First-principles data

At the DFT-PBEsol level, Au2AgZn4 [C2/m] shows a DOS within ~0.4 eV of EF of 0.251 states/eV per atom.
According to r²SCAN+rVV10, a neutral Ag-site vacancy (V_Ag) (site 2 of 2) in Ag4Al3 [R3] (28-site supercell) has a DOS within ~0.4 eV of EF of 0.287 states/eV per atom.
According to DFT (LDA), substitutional W on the Mo site (W_Mo) in CuMo [P4/mmm] (1 of 16 replaced) has a DOS within ~0.4 eV of EF of 0.659 states/eV per atom.
At the DFT (r2SCAN) level, Ru2PtGa4 [I4/mmm] shows a DOS within ~0.4 eV of EF of 0.379 states/eV per atom.
At the HISS level, substitutional Si on the Al site (Si_Al) in AlCo3Sc2 [R-3m] (1 of 4 replaced) shows a DOS within ~0.4 eV of EF of 0.534 states/eV per atom.
At the hybrid DFT (HSE06) level, neutral H in an interstitial position (H_i) in AlCu7 [Fm-3m] (32-site supercell) shows a DOS within ~0.4 eV of EF of 0.202 states/eV per atom.
At the optB88-vdW level, a neutral Sb-on-Pt antisite in Ca2Pt3Sb [R-3m] (24-atom cell) shows a DOS within ~0.4 eV of EF of 0.403 states/eV per atom.
At the DFT-PBEsol level, C8S8V15Zr [P3m1] shows a DOS within ~0.4 eV of EF of 0.683 states/eV per atom.
According to DFT (r2SCAN), La2Ni2AsP [P-6m2] has a DOS within ~0.4 eV of EF of 0.467 states/eV per atom.
At the DFT (LDA) level, HfSSe3Te2Zr2 [Cm] shows a DOS within ~0.4 eV of EF of 0.222 states/eV per atom.
According to r²SCAN+rVV10, L12 MnNi3 [Pm-3m] has a DOS within ~0.4 eV of EF of 0.668 states/eV per atom, a spin polarisation in the vicinity of the Fermi level of -24.09 % and a maximum local spin moment of 3.617 μB. In experiments on it, the ordered moment is 3.2 μB (for Mn, ordered alloy).
According to r²SCAN+SOC, substitutional Mn on the Ti site (Mn_Ti) (8-fold site) in Ge3OTi5 [P6_3/mcm] (1 of 20 replaced) has a DOS within ~0.4 eV of EF of 0.565 states/eV per atom.
At the GAM level, substitutional Cu on the Pd site (Cu_Pd) in Ag3Hf2Pd [P4mm] (1 of 4 replaced) shows a DOS within ~0.4 eV of EF of 0.467 states/eV per atom.
According to BLYP, Pd6Sb3Y2 [P31m] has a DOS within ~0.4 eV of EF of 0.458 states/eV per atom.
According to OFR2, Ba2PdAg3Sb4 [P-4m2] (remark: doubtful) has a DOS within ~0.4 eV of EF of 0.401 states/eV per atom.
At the r²SCAN+SOC level, a neutral Mg vacancy in MgLaPd2Zn [I-4m2] (25-atom cell) shows a DOS within ~0.4 eV of EF of 0.472 states/eV per atom.
At the hybrid DFT (HSE06) level, substitutional Ti on the Hf site (Ti_Hf) in CuHfIrSc [F-43m] (1 of 8 replaced) shows a DOS within ~0.4 eV of EF of 0.506 states/eV per atom.
At the DFT-PBEsol level, In3La2Zn2 [P2_1/m] shows a DOS within ~0.4 eV of EF of 0.512 states/eV per atom.
At the optPBE-vdW level, substitutional As on the Mo site (As_Mo) in MoP [P3m1] (1 of 18 replaced) shows a DOS within ~0.4 eV of EF of 0.425 states/eV per atom.
At the DFT-PBEsol level, a neutral Ge vacancy (next to 4 Sn) in SnGe3Si [P1] (30-atom cell) shows a DOS within ~0.4 eV of EF of 0.224 states/eV per atom.
At the AM05 level, Pt5Rh3 [C2] shows a DOS within ~0.4 eV of EF of 1.609 states/eV per atom.
At the r²SCAN+SOC level, a neutral Ge-on-Sc antisite in La2Sc2Ge2N [I4/mmm] (35-atom cell) shows a DOS within ~0.4 eV of EF of 0.553 states/eV per atom.
At the DFT-PBEsol level, a neutral Mg antisite on the Si site (Mg_Si) (site 1 of 2) in Mg2Si [P-62m] (54-site supercell) shows a DOS within ~0.4 eV of EF of 0.277 states/eV per atom.
According to HSE12, a neutral Si antisite on the Pd site (Si_Pd) in Hf3NiPdSi3 [Amm2] (48-site supercell) has a DOS within ~0.4 eV of EF of 0.268 states/eV per atom.
According to rev-vdW-DF2, a neutral Ta vacancy in Ta2WV3C6 [C2/m] (24-atom cell) has a DOS within ~0.4 eV of EF of 0.421 states/eV per atom.
At the DFT (r2SCAN) level, substitutional Mg on the vanadium site (Mg_V) in L10 IrV [P4/mmm] (1 of 16 replaced) shows a DOS within ~0.4 eV of EF of 0.994 states/eV per atom.
At the DFT (r2SCAN) level, Au substituting for Rh in Y2IrRh [P4/mmm] (1 in 8) shows a DOS within ~0.4 eV of EF of 0.423 states/eV per atom.
At the WC level, Zn substituting for Pd in BaPd3Ga2 [P6/mmm] (1 in 18) shows a DOS within ~0.4 eV of EF of 0.396 states/eV per atom.
At the r²SCAN+D3(BJ)+SOC level, AsHf3P [Cmcm] shows a DOS within ~0.4 eV of EF of 0.454 states/eV per atom.
At the DFT-PBEsol level, a sheet of VPtSe3Te shows a DOS within ~0.4 eV of EF of 0.437 states/eV per atom, a spin polarisation in the vicinity of the Fermi level of 35.91 % and a maximum local spin moment of 0.767 μB.
At the DFT-PBEsol level, neutral B in an interstitial position (B_i) in GaRh7 [Fm-3m] (32-site supercell) (remark: doubtful: the average over energy may be far from the value at the Fermi level itself, and can even change the other way) shows a DOS within ~0.4 eV of EF of 1.001 states/eV per atom.
At the OFR2 level, CaGa2Sn [P4/mmm] shows a DOS within ~0.4 eV of EF of 0.470 states/eV per atom.